DFT results

Ta4Nb2Mo3W3 (space group R-3m), 1 + 1 superlattice; PBEsol; elastic constant C33 348.5 GPa; elastic constant C44 75.83 GPa; Poisson's ratio (Hill average) 0.346; longitudinal speed of sound in a polycrystal 5.005 km/s; transverse speed of sound in a polycrystal 2.428 km/s; elastic Debye temperature 314.9 K
A-type Lu2O3 (space group P-3m1); HSE06; hole mass (harmonic mean over directions) 0.817 m_e
Mn2Ga2Se5, isolated sheet; PBEsol+SOC (remark: not the ground state); computed band gap 0.0 eV
IrAl2 (space group Fm-3m); r2SCAN; density of states within about 0.4 eV of the Fermi level 0.399 states/eV per atom
PbSe2 (space group Pnnm); PBEsol; volume 31 Å³/atom
Cr3Co (space group Pm-3n); r2SCAN; density of states within about 0.4 eV of the Fermi level 0.909 states/eV per atom; spin polarisation near the Fermi level 5.09 %; largest spin moment on one atom 1.425 μB
VAg2 (space group C2/m); r2SCAN; density of states within about 0.4 eV of the Fermi level 0.581 states/eV per atom
Ni2CuAl3 (space group Cmmm); PBEsol; density of states within about 0.4 eV of the Fermi level 0.286 states/eV per atom
LiPdAu (space group Imma), (1,1) superlattice; HSE06; density of states within about 0.4 eV of the Fermi level 0.252 states/eV per atom
HfZrCu2Sn4 (space group P4mm); r2SCAN; lattice constant a 4.156 Å; lattice constant c 9.215 Å; density 9.095 g/cm³; mean distance to the nearest neighbour 2.797 Å; mean distance from Cu to its 12 nearest neighbours 2.882 Å
InGaNAs (space group P3m1); r2SCAN; density of states within about 0.4 eV of the Fermi level 0.079 states/eV per atom
GeScBiS2Te2 (space group Imm2), 3 + 3 superlattice; r2SCAN; density 5.462 g/cm³; mean distance to the nearest neighbour 2.612 Å; lattice constant a 5.607 Å; lattice constant b 5.991 Å; lattice constant c 35.08 Å; mean distance from Sc to its 6 nearest neighbours 2.844 Å